compound	space group	functional	atomic volume [Å3/atom]
Co6Zn2CN	P4/mmm, #123	DFT-r2SCAN	10.3